[ωB97X-D3(BJ)] gaseous Hf(OMe)4, name: tetramethoxohafnium: r(Hf-O) (center to ligand) = 1.932 Å, narrowest O–Hf–O angle = 109 deg, maximum O–Hf–O valence angle = 110 deg
[r²SCAN on PBEsol geometries] tantalum nitride (Ta2N) (space group No. 164), randomly distributed substitutional Ti on Ta sites, Ta-site fraction 18%, overall site fraction 12.1/100: approximate percentage of the projected density of states at E_F on Ta atoms = 76 %, approximate percentage of the projected density of states at E_F on N atoms = 4 %, approximate percentage of the projected density of states at E_F on Ti atoms = 19 %
[ωB97M-V//ωB97X-D3(BJ)] gaseous Zn(NiPr2), name: (diisopropylamido)zinc: Zn 4s AO contribution to the excess-electron MO (optimized anion) = 65 %, N 2p AO contribution to the excess-electron MO (optimized anion) = 14 %, N 2s AO contribution to the excess-electron MO (optimized anion) = 6 %, fraction of the excess-electron orbital not spanned by the occupied free-atom shells at the anion equilibrium geometry = 11 %, excess-electron orbital RMS radius (optimised anion) = 2.1 Å
[rev-vdW-DF2] Al(C2H5)2(ads) on Al3Ta(110) with Al termination: q_ads (Bader) = 0.00 e, ΔΦ upon adsorption (1 adsorbate per 1.4 nm²) = 0.08 eV, harmonic ν_max of the adsorbate = 2981 cm^-1
[transition-state theory on rev-vdW-DF2//r²SCAN+rVV10] amorphous Ta2O5 with 4.7×10¹⁴ OH/cm², reaction O-H* + Ru(EtCp)2 → O-Ru(EtCp)* + EtCpH (Ru(EtCp)2 = bis(ethylcyclopentadienyl)ruthenium) at a full inhibitor layer of acetic acid (bound by AcOH + OH* → C2H3O2* + H2O; 3.9 per nm²), less one molecule per cell,, 1.27 nm² slab cell, gas phase at 10 Pa (remark: not checked against measurements; no saddle was found; one patch of a glass that a learned potential made; the products lie above the transition state; the slab has a lower form; with estimated vibrations): log10 of the reaction probability per surface collision at 250 °C = -13.3
[r²SCAN+rVV10] hydrogenated amorphous silicon carbonitride (a-SiCN:H, 39 at.% H, Si36N22C28H54 cell), one HCl molecule, diffusion bottleneck in a single cell, its center 0.98 Å from the closest atom of the guest-free glass, closest contact d(H···H) = 2.05 Å (remark: not checked against measurements; the glass is a bond-switching model; for the intact gas, which may also react with the glass; the gas reacts beyond the saddle): permeation barrier (highest point on the lowest-barrier path through the glass, relative to the free gas) = 1.69 eV, overall diffusion barrier along the optimal minimum-energy path (MEP) through the glass, referenced to the lowest-energy site = 2.16 eV, change in the permeation barrier due to zero-point motion = 0.05 eV
[r²SCAN+rVV10] substitutional carbon on the selenium sublattice of a suspended 2H-WSe2 monolayer at 2% compressive biaxial strain (remark: a lower bound, as the guest's own compounds aren't counted; not checked against measurements): E_f(q=0) under W-rich conditions with graphite as the C reference = 2.22 eV, E_f(q=0) under Se-rich conditions with graphite as the C reference = 3.01 eV
[ωB97M-V//ωB97X-D3(BJ)] electron-induced heterolysis AlCl2(OCH2CF3) → AlCl2⁺ + OCH2CF3⁻ in the gas phase (remark: not checked against measurements): E_th (thermochemical, 0 K) = 10.37 eV
[r2SCAN] amorphous In-Ga-Zn oxide (In:Ga:Zn = 1:1:4), Zn atom (neighbours O at 1.88, 2.01 and 2.02 Å; H at 1.63 Å; nearest metal Zn at 2.72 Å; 1.63 Å from the defect) at an O vacancy holding one H (charge -1; as H on metal; the missing O was bonded to 1 Ga and 2 Zn; nearest metals Zn at 1.6 Å, Zn at 1.7 Å, Zn at 2.1 Å, Zn at 2.2 Å and Zn at 3.3 Å) (remark: such values missed their lab check; a learned potential made the glass; it may ionize in a larger cell; metals trap two of the electrons, and in HSE06 such forms are almost never as stable as charge +1; includes a lasting rearrangement of the glass): ⁶⁷Zn quadrupole coupling constant (C_Q) = 17.8 MHz, EFG asymmetry parameter η = 0.83
[harmonic transition-state theory on RPBE//rev-vdW-DF2] elementary step MoO2(C2H5)F* + H* → MoO2F* + C2H6* on Mo(110) (remark: the saddle is only one stage's, and another may be higher; DFT didn't follow the whole path): log10(k_f/s⁻¹) at 200 °C, per site at unit coverages = 7.6, log10(k_f/s⁻¹) at 300 °C, per site at unit coverages = 8.6, log10(k_f/s⁻¹) at 400 °C, per site at unit coverages = 9.4, log10 of the site-normalized backward rate constant in s⁻¹ at unit coverages, 300 °C = 5.8
[PBE0-D3(BJ)//ωB97X-D3(BJ)] dissociative electron ionisation of isolated Hf(NH2) (products: Hf, NH2⁺, 2 e⁻) (remark: not checked against measurements; an atom's spin-orbit lowering may be too small): E_th (thermochemical, 0 K) = 15.46 eV
[ωB97M-V//r²SCAN+rVV10] amorphous SiO2 with 4.1×10¹⁴ OH/cm², reaction [C5H13O2Si]* + Mo(CO)6 → [C5H13O2Si]Mo(CO)5* + CO at a full inhibitor layer of trimethoxy(propyl)silane (bound by Si(nPr)(OMe)3 + H* → SiC5H13O2* + CH4O; 2.8 per nm²), lateral cell area: 1.45 nm² (remark: not checked against measurements; one patch of a glass that a learned potential made; the slab has a lower form): transition-state level, with the zero of energy at the separated reactants = 0.95 eV, activation energy E_a referenced to the adsorbed state = 1.43 eV, reaction energy from the separated reactants to the adsorbed products = 0.59 eV, reaction energy between isolated reactants and isolated products = 0.60 eV
[r²SCAN-D4//rev-vdW-DF2] solid Rh(C12H21Si)(C2H4)2 (C12H21Si has SMILES Cc1c(C)c([Si](C)(C)C)[c-](C)c1C), molecular crystal, space group P-1, Z = 2 in the primitive cell (remark: the same calculation in rev-vdW-DF2 missed its lab check on differences between like compounds): static sublimation energy without vibrational contributions = 103.1 kJ mol⁻¹, estimated sublimation enthalpy ΔH_sub at 298 K (static ΔE_sub − 2RT) = 98.1 kJ mol⁻¹, D4 dispersion contribution to the static sublimation energy = 72.2 kJ mol⁻¹
[r²SCAN-D4//ωB97X-D3(BJ)] Zn(NiPr2) + Cl⁻ channel of DEA to gaseous ZnCl(NiPr2) (remark: not checked against measurements): E_th (thermochemical, 0 K) = 1.07 eV
[PBEsol] boron- and gadolinium-codoped wurtzite AlN, with 16.7% and 16.7% of cation sites occupied, respectively, fully relaxed, single Al32B8Gd8N48 SQS, single domain (remark: the same calculation in r2SCAN+rVV10 missed its lab check): piezo coefficient d33 = 10.6 pm/V, piezo coefficient d31 = -4.9 pm/V, piezo coefficient d15 = -4.6 pm/V, substrate-clamped piezoelectric response d33,f along c = 6.69 pm/V
[r²SCAN+rVV10] clean (100) surface of silicon with p(2×2) ordering of buckled dimers, surface Si atom (bonded to H and 3 Si; 0.3 Å below the adsorbate-free surface's top heavy atom) beside reacted CF3COOH (split into C2F3O2 (on Si) and H (on Si)), areal coverage of 0.85 per square nanometer (remark: other products may be lower): Si–H bond length = 1.49 Å, smallest bond length d(Si–Si) = 2.33 Å, maximum Si–Si bond length = 2.38 Å
[HSE06] bixbyite In2O3 (space group Ia-3), interstitial H next to interstitial O, in its lowest form at each charge (remark: the pair may not be bound; the supercell may bias an open shell's anisotropy; not checked against measurements): lowest (most negative or least positive) strain derivative of the formation energy among defect orientations, (001) biaxial tension, charge state +2, Fermi level at the valence band maximum = -188 meV/%, max. slope of formation energy vs. (001) biaxial tensile strain across orientational variants of the defect, q = +2, E_F = VBM = -136 meV/%, strain derivative of the defect formation energy for uniaxial stress along [110] (tensile strain positive), charge state +2, E_F at the VBM, minimum over defect orientations = -100 meV/%, maximum strain derivative of the defect formation energy over orientations, uniaxial tension along [110], charge state +2, Fermi level at the VBM = -18 meV/%
[HSE06] rutile SnO2 (space group P42/mnm), Y on Sn's site, charge -1: distance between Y and its 2 nearest O neighbours = 2.18 Å, spring constant along the Y–O axis for each of the 2 nearest O atoms = 6.4 eV/Å², interatomic distance r(Y–O) to the 3rd through 6th closest O atoms = 2.20 Å, Y–O bond-stretching force constant k (3rd–6th closest O atoms) = 5.8 eV/Å²
[RPBE//rev-vdW-DF2] TiF4(ads) on Al3Ti(110) with Al termination (remark: the same calculation in rev-vdW-DF2 missed its lab check on binding energies): G_ads (harmonic), 10 Pa, 200 °C = 0.11 eV, G_ads (harmonic), 10 Pa, 300 °C = 0.39 eV, G_ads (harmonic), 10 Pa, 400 °C = 0.66 eV
[r²SCAN-D4/SMD//B3LYP-D4] aqueous cleavage of the Si-O bond of Si(CH2NH2)(OH)2-OSiH3 (a cluster model of a low-k film or a silane's monolayer) by F⁻, 3 added explicit waters, c(etchant) = 1 mol/L, associative path instead of the lowest path located (remark: this method missed its lab check): overall free-energy barrier ΔG‡ (25 °C, largest climb from the reactants or any earlier minimum) = 50.3 kJ mol⁻¹
[r²SCAN+rVV10] initially bare CoSi2(111), ending in a Si-Co-Si trilayer, after adsorbing 3.6 H per nm², 1.10 nm² cell: ⟨q_Bader⟩ before modification, surface Si sites taking up 1 added H = 0.41 e, mean atoms-in-molecules (AIM) Bader charge after the modification for surface Si having 1 added H in its coordination shell = 0.77 e, mean Si–Co back-bond length before modification, for back bonds that stay intact, surface Si bonded to 1 of the added H = 2.264 Å, mean bond distance from surface Si carrying 1 added H to its back-bonded Co neighbours, intact bonds, after modification = 2.261 Å
[HSE06 at r²SCAN's lattice] cadmium telluride (CdTe), defect pair of arsenic incorporated on the tellurium sublattice and interstitial hydrogen, charge 0, C3v symmetry, local vibrational mode: the 3rd highest of 3, mostly of atoms other than the defect's H, 2-fold degenerate: ω_harm (64-site cell, 1 k-point) = 200 cm^-1
[HSE06 on r²SCAN+rVV10 geometries] Si-doped m-HfO2 (P21/c), 6.25 cat% Si, on a (001) polar-phase template at -1% epitaxial strain, in its own energetically favored orientation, one Hf30Si2O64 quasirandom configuration (remark: not checked against measurements; the monoclinic phase is strongly distorted): E_HOMO − E_HOMO(polar Pca2_1 film), anion-aligned = 0.00 eV, CBO with respect to the polar Pca21 film, aligned at the anions = -0.13 eV
[r²SCAN with semicore states] InGaZnO4 (amorphous, quench rate = 270 K/ps), O atom (bonded to 1 In, 2 Ga and 1 Zn at 1.92 to 2.23 Å), sample 1, generated by quenching, no defect introduced (remark: such values missed their lab check; a learned potential made the glass): ¹⁷O quadrupole coupling constant (C_Q) = -2.47 MHz